{"compound": "Mn3Re3Cd2Ge4", "space_group": "Cmmm", "method": "r2SCAN meta-GGA", "ρ [g/cm^3]": 9.696, "mean nearest-neighbor separation [Å]": 2.582, "lattice constant a [Å]": 5.472, "unit-cell parameter b [Å]": 9.678, "lattice parameter c [Å]": 8.012, "mean Mn–neighbor distance (10 nearest neighbors) [Å]": 2.684}
{"compound": "SrCaYAgSe4", "space_group": "P2/m", "method": "HSE06 hybrid DFT", "ρ [g/cm^3]": 5.048, "mean nearest-neighbor separation [Å]": 2.914, "lattice constant a [Å]": 7.204, "unit-cell parameter b [Å]": 4.209, "lattice parameter c [Å]": 7.358, "β angle of the conventional unit cell [deg]": 109.2}
{"compound": "CoAg3Ti4", "space_group": "C222", "method": "DFT (PBEsol)", "ρ [g/cm^3]": 7.699, "mean nearest-neighbor separation [Å]": 2.703, "lattice constant a [Å]": 5.498, "unit-cell parameter b [Å]": 7.952, "lattice parameter c [Å]": 5.664, "mean Ti–neighbor distance (12 nearest neighbors) [Å]": 2.815}
{"compound": "PdPtNiTe6", "space_group": "P312", "method": "r2SCAN meta-GGA", "ρ [g/cm^3]": 8.391, "mean nearest-neighbor separation [Å]": 2.627, "lattice constant a [Å]": 6.925, "lattice parameter c [Å]": 5.365, "mean Pd–neighbor distance (6 nearest neighbors) [Å]": 2.714, "mean Pt–neighbor distance (6 nearest neighbors) [Å]": 2.695}
{"compound": "Ti3Ag3S8", "space_group": "R-3m", "method": "DFT (PBEsol)", "ρ [g/cm^3]": 4.453, "mean nearest-neighbor separation [Å]": 2.421, "lattice constant a [Å]": 7.077, "lattice parameter c [Å]": 18.66, "mean Ag–neighbor distance (4 nearest neighbors) [Å]": 2.479}
{"compound": "Na9TaV2Te12", "space_group": "P3m1", "method": "HSE06 hybrid DFT", "ρ [g/cm^3]": 4.442, "mean nearest-neighbor separation [Å]": 2.796, "lattice constant a [Å]": 11.30, "lattice parameter c [Å]": 6.829, "mean V–neighbor distance (4 nearest neighbors) [Å]": 2.498, "mean Ta–neighbor distance (4 nearest neighbors) [Å]": 2.615}
{"compound": "Cd3Zn3Te4Se2", "space_group": "Cm", "method": "HSE06 hybrid DFT", "ρ [g/cm^3]": 5.552, "mean nearest-neighbor separation [Å]": 2.613, "lattice constant a [Å]": 19.15, "unit-cell parameter b [Å]": 4.382, "lattice parameter c [Å]": 8.797, "β angle of the conventional unit cell [deg]": 103.2}
{"compound": "Cd4SeS3", "space_group": "P-43m", "method": "DFT (PBEsol)", "ρ [g/cm^3]": 5.060, "mean nearest-neighbor separation [Å]": 2.544, "lattice constant a [Å]": 5.897, "mean S–neighbor distance (4 nearest neighbors) [Å]": 2.533, "mean Se–neighbor distance (4 nearest neighbors) [Å]": 2.615}